DFT results

At the GGA-PBE level, a sheet of Sb4S3Se3 shows an average nearest-neighbor distance of 2.745 angstrom, a separation of the outermost nuclei along the surface normal of 7.004 angstrom, a cell length a of 3.990 angstrom, a lattice parameter b of 6.902 angstrom and an average distance from the Sb site to its 6 nearest neighbors of 2.855 angstrom. According to DFT-LDA, MgBi2HfO6 [R3] (in the unit cell of MgBi2TiO6) has an average nearest-neighbor distance of 2.057 angstrom and an average distance from the Hf site to its 6 nearest neighbors of 2.038 angstrom. At the GGA-PBEsol level, ordered Hg0.4Cd0.6S0.4Se0.6 [Cm] (in the unit cell of Hg2Zn3S2Se3) shows an average nearest-neighbor distance of 2.458 angstrom and an average distance from the Cd site to its 4 nearest neighbors of 2.483 angstrom. According to PBE+D3(BJ), LuTlPI [R3m] ((0001) biaxial strain, ε_∥ = -3.6%, ε_⊥ = 0) has an average nearest-neighbor distance of 2.813 angstrom, a minimum first-shell distance around Lu of 2.629 angstrom and a longest Lu bond length in the first coordination shell of 2.629 angstrom. At the DFT-LDA level, ordered Sb2Te1.5Se1.5 [Cm] ((001) biaxial strain, ε_∥ = -2.25%, ε_⊥ = 0) shows an average nearest-neighbor distance of 2.854 angstrom, a minimum first-shell distance around Te of 2.931 angstrom and a longest Te bond length in the first coordination shell of 3.326 angstrom. At the GGA-PBE level, IrCu [P4/mmm] (in the unit cell of AlCu) shows an average nearest-neighbor distance of 2.611 angstrom and an average distance from the Ir site to its 12 nearest neighbors of 2.695 angstrom. At the PBE+D3(BJ) level, NbSnTe4 [P3m1] (on the lattice of VSnTe4) shows an average nearest-neighbor distance of 2.864 angstrom and an average distance from the Nb site to its 6 nearest neighbors of 2.828 angstrom. According to GGA-PBEsol, a sheet of HfZrSn2Se8 (+2.4% uniaxial strain along a shortest lattice vector, other dimensions held) has an average nearest-neighbor distance of 2.688 angstrom, a separation of the outermost nuclei along the surface normal of 3.140 angstrom, a minimum first-shell distance around Hf of 2.670 angstrom and a longest Hf bond length in the first coordination shell of 2.693 angstrom. At the GGA-PBEsol level, ordered MgGe0.5Si0.5O3 [Cc] (under +1.5% shear between [100] and [010]) shows an average nearest-neighbor distance of 1.747 angstrom, a minimum first-shell distance around O of 1.612 angstrom and a longest O bond length in the first coordination shell of 1.800 angstrom. According to GGA-PBEsol, Ti3Ta2NbC6 [P3m1] (+2.4% biaxial strain in the (0001) plane, other dimensions held) has an average nearest-neighbor distance of 2.216 angstrom, a minimum first-shell distance around Nb of 2.233 angstrom and a longest Nb bond length in the first coordination shell of 2.238 angstrom. According to GGA-PBEsol, YBaCuFeO5 [P4mm] ((001) biaxial strain, ε_∥ = +2.4%, ε_⊥ = 0) has an average nearest-neighbor distance of 2.094 angstrom, a minimum first-shell distance around O of 1.835 angstrom and a longest O bond length in the first coordination shell of 2.010 angstrom. At the GGA-PBE level, Co3O4 [Fd-3m] (+5.4% shear strain between [001] and [110]) shows an average nearest-neighbor distance of 1.922 angstrom, a minimum first-shell distance around Co of 1.918 angstrom and a longest Co bond length in the first coordination shell of 1.945 angstrom. According to GGA-PBEsol, a 2D sheet of CuCdAsBr (in the unit cell of CuZnAsBr) has an average nearest-neighbor distance of 2.482 angstrom, a separation of the outermost nuclei along the surface normal of 4.220 angstrom and an average distance from the Cd site to its 7 nearest neighbors of 2.825 angstrom. According to PBE+D3(BJ), NbWS2Se2 [P-6m2] (+3% biaxial strain in the (0001) plane, other dimensions held) has an average nearest-neighbor distance of 2.522 angstrom, a minimum first-shell distance around W of 2.460 angstrom and a longest W bond length in the first coordination shell of 2.460 angstrom. According to GGA-PBEsol, Li2BaTa2O7 [I4/mmm] (in the unit cell of Li2SrTa2O7) has an average nearest-neighbor distance of 2.036 angstrom and an average distance from the Ba site to its 12 nearest neighbors of 2.797 angstrom. According to GGA-PBE, SrN2 [I4/mmm] (in the unit cell of CaN2) has an average nearest-neighbor distance of 1.616 angstrom and an average distance from the Sr site to its 10 nearest neighbors of 2.580 angstrom. According to GGA-PBE, Ba2SrTi3O9 [P4/mmm] (uniaxial ε_[001] = +1%, ε_⊥ = 0) has an average nearest-neighbor distance of 2.158 angstrom, a minimum first-shell distance around O of 1.962 angstrom and a longest O bond length in the first coordination shell of 2.047 angstrom. At the GGA-PBEsol level, a 2D sheet of CrNiBr6 shows an average nearest-neighbor distance of 2.435 angstrom, a separation of the outermost nuclei along the surface normal of 2.801 angstrom, a cell length a of 6.218 angstrom and an average distance from the Ni site to its 6 nearest neighbors of 2.431 angstrom. According to GGA-PBE, spinel ZnIn2O4 [Fd-3m] (+2% uniaxial strain along [111], other dimensions held) has an average nearest-neighbor distance of 2.116 angstrom, a minimum first-shell distance around O of 2.070 angstrom and a longest O bond length in the first coordination shell of 2.222 angstrom. According to GGA-PBEsol, a sheet of TlGaS2 (+2% biaxial strain in its plane) has an average nearest-neighbor distance of 2.483 angstrom, a separation of the outermost nuclei along the surface normal of 4.905 angstrom, a minimum first-shell distance around S of 2.405 angstrom and a longest S bond length in the first coordination shell of 2.561 angstrom. At the GGA-PBEsol level, ZrGeSb [P4/nmm] (under +1.5% shear between [100] and [001]) shows an average nearest-neighbor distance of 2.812 angstrom, a minimum first-shell distance around Zr of 2.842 angstrom and a longest Zr bond length in the first coordination shell of 3.099 angstrom. According to GGA-PBE, HfZr3O8 [Pmm2] (+4.5% shear strain between [100] and [010]) has an average nearest-neighbor distance of 2.072 angstrom, a minimum first-shell distance around Zr of 2.073 angstrom and a longest Zr bond length in the first coordination shell of 2.080 angstrom. At the GGA-PBEsol level, ordered Ti0.5Hf0.5S2 [Cmmm] (in the unit cell of SnHfS4) shows an average nearest-neighbor distance of 2.485 angstrom and an average distance from the Ti site to its 6 nearest neighbors of 2.490 angstrom. According to GGA-PBEsol, La2CdSiO6 [P4/mmm] (in the unit cell of La2NiSiO6) has an average nearest-neighbor distance of 1.960 angstrom and an average distance from the Cd site to its 4 nearest neighbors of 1.868 angstrom.